Simulation summary

According to DFT-PBEsol, Ge-alloyed polar Pca2₁ ZrO₂ with Ge on 6.25% of cation sites (σ = 0, Zr₃₀Ge₂O₆₄ SQS (one configuration), lowest path found for P reversal of 32 f.u., no constraint on the path) (remark: not checked against measurements; the path passes a structure below both polar states) has a ferroelectric switching energy barrier of 7.7 meV per formula unit.

At the DFT-PBEsol level, boron-doped wurtzite Al₀.₆₇Sc₀.₃₃N (16.7% of cation sites) ((0001)-oriented film at +2% biaxial strain, single Al₂₄Sc₁₆B₈N₄₈ special quasirandom structure, lowest unconstrained polarization-switching path found for 48 formula units) (remark: not checked against measurements) shows a ferroelectric switching energy barrier of 53.9 meV per formula unit.

At the HSE06 on r2SCAN+rVV10 geometries level, yttrium-doped wurtzite Al₀.₈₃Sc₀.₁₇N (4.17% of cation sites) (σ = 0, Al₃₈Sc₈Y₂N₄₈ SQS (one configuration), lowest path found for P reversal of 48 f.u., no constraint on the path) (remark: not checked against measurements) shows a ferroelectric switching energy barrier of 69.9 meV per formula unit.

According to r2SCAN+rVV10, wz-GaN:Mg,Nb with 8.33% Mg and 4.17% Nb as percentages of all cation sites (σ = 0, Ga₄₂Mg₄Nb₂N₄₈ SQS (one configuration), lowest path found for P reversal of 48 f.u., no constraint on the path) (remark: not checked against measurements) has a ferroelectric switching energy barrier of 111.1 meV per formula unit.

According to r2SCAN+rVV10, lutetium-doped wurtzite Al₀.₈₃Sc₀.₁₇N (4.17% of cation sites) (σ = 0, Al₃₈Sc₈Lu₂N₄₈ SQS (one configuration), lowest path found for P reversal of 48 f.u., no constraint on the path) (remark: not checked against measurements) has a ferroelectric switching energy barrier of 74.4 meV per formula unit.

At the r2SCAN+rVV10 level, HfO₂ in the polar orthorhombic Pca2_1 structure with La replacing 12.5% and Ti replacing 6.25% of the cations, charge-balanced by vacancies on 3.12% of the O sites (σ = 0, one Hf₂₆La₄Ti₂O₆₂ SQS supercell, coherent polarization reversal with polar/spacer layer exchange) (remark: not checked against measurements; the polar phase is strongly distorted; probably an upper bound; the band's highest image may be no saddle) shows a ferroelectric switching energy barrier of 30.3 meV per formula unit.

At the HSE06 on r2SCAN+rVV10 geometries level, ZrO₂ in the polar orthorhombic Pca2_1 structure with La replacing 3.12% and Al replacing 3.12% of the cations, charge-balanced by vacancies on 1.56% of the O sites (zero stress, single Zr₃₀LaAlO₆₃ SQS, homogeneous polarization switching via the tetragonal phase) (remark: not checked against measurements) shows a ferroelectric switching energy barrier of 19.3 meV per formula unit.

According to DFT-PBEsol, Pca21-phase ZrO₂ with Mo on 6.25% and vacancies on 3.12% of the cation sites, the vacancies compensating the dopant charge (σ = 0, one Zr₂₉Mo₂O₆₄ SQS supercell, coherent polarization reversal with polar/spacer layer exchange) (remark: not checked against measurements; the saddle didn't fully converge; another path to the same state is lower) has a ferroelectric switching energy barrier of 91.9 meV per formula unit.

According to DFT-r2SCAN, ZrO₂ (polar orthorhombic Pca2₁) doped with Al on 6.25% of the cation sublattice and charge-balanced by vacancies on 1.56% of O sites ((111)-oriented film at +2% biaxial strain, single Zr₃₀Al₂O₆₃ special quasirandom structure, lowest unconstrained polarization-switching path found for 32 formula units) (remark: not checked against measurements; the polar phase is strongly distorted) has a ferroelectric switching energy barrier of 64.6 meV per formula unit.

At the DFT-r2SCAN level, yttrium-doped wurtzite Al₀.₇₅Sc₀.₂₅N (8.33% of cation sites) (uniform switching path through layered-hexagonal, (0001) film, ε_biax = +3%, one quasirandom Al₃₂Sc₁₂Y₄N₄₈ cell) (remark: not checked against measurements) shows a ferroelectric switching energy barrier of 120.6 meV per formula unit and an energy of the polarization-reversed state with respect to the starting state, for a fixed dopant arrangement of 12.6 meV per formula unit.

At the HSE06 on r2SCAN+rVV10 geometries level, Hf₀.₅Zr₀.₅O₂ in the polar orthorhombic Pca2_1 structure with Y replacing 3.12% and Gd replacing 3.12% of the cations, charge-balanced by vacancies on 1.56% of the O sites (zero stress, single Hf₁₅Zr₁₅YGdO₆₃ SQS, homogeneous polarization switching via the tetragonal phase) (remark: not checked against measurements) shows a ferroelectric switching energy barrier of 47.5 meV per formula unit.

At the DFT-r2SCAN level, polar orthorhombic (Pca21) HfO2 with Sc on 6.25% of the cation sites and Ta on 6.25% of the cation sites (stress-free, one quasi-random Hf28Sc2Ta2O64 cell, uniform polarization reversal through the tetragonal structure) (remark: not checked against measurements) shows a ferroelectric switching energy barrier of 83.7 meV per formula unit, an energy of the polarization-reversed state with respect to the starting state, for a fixed dopant arrangement of -1.0 meV per formula unit and a ferroelectric polarization Ps along c, half of the total reversal 2P_s of 52.4 μC/cm2.

At the DFT-r2SCAN level, gadolinium-doped wurtzite GaN (16.7% of cation sites) (uniform switching path through layered-hexagonal, (0001) film, ε_biax = -3%, one quasirandom Ga₄₀Gd₈N₄₈ cell) (remark: not checked against measurements) shows a ferroelectric switching energy barrier of 522.4 meV per formula unit and an energy of the polarization-reversed state with respect to the starting state, for a fixed dopant arrangement of 6.1 meV per formula unit.

At the HSE06 on r2SCAN+rVV10 geometries level, gadolinium-doped wurtzite AlN (8.33% of cation sites) (uniform switching path through layered-hexagonal, (0001) film, ε_biax = -2%, one quasirandom Al₄₄Gd₄N₄₈ cell) (remark: not checked against measurements) shows a ferroelectric switching energy barrier of 574.6 meV per formula unit.

At the DFT-r2SCAN level, Sc,Nb-codoped polar orthorhombic ZrO₂ (Pca2₁) with 6.25% Sc and 6.25% Nb on the cation sites (σ = 0, one Zr₂₈Sc₂Nb₂O₆₄ SQS supercell, coherent polarization reversal with polar/spacer layer exchange) (remark: not checked against measurements; another path to the same state is lower) shows a ferroelectric switching energy barrier of 65.8 meV per formula unit.

According to DFT (LDA), lanthanum-doped wurtzite AlN (8.33% of cation sites) (uniform switching path through layered-hexagonal, (0001) film, ε_biax = +2%, one quasirandom Al₄₄La₄N₄₈ cell) (remark: not checked against measurements) has a ferroelectric switching energy barrier of 290.5 meV per formula unit, an energy of the polarization-reversed state with respect to the starting state, for a fixed dopant arrangement of 1.0 meV per formula unit and a ferroelectric polarization Ps along c, half of the total reversal 2P_s of 118.0 μC/cm2.